DFT results

the (10-11) rhombohedral Au4Ag surface (R-3m) (7.4 Å thick film) was studied in DFT-PBEsol, where its mean distance to the nearest neighbour equals 2.797 Å, its distance between the film's outermost nuclei equals 6.706 Å and its shortest distance between two atoms equals 2.787 Å.
orthorhombic Cd2HgSTe2 (Imm2) was studied in DFT-r2SCAN, where its lattice constant a equals 4.510 Å, its lattice constant b equals 4.511 Å, its lattice constant c equals 18.83 Å, its density equals 6.179 g/cm³, its mean distance to the nearest neighbour equals 2.712 Å and its shortest distance between two atoms equals 2.597 Å.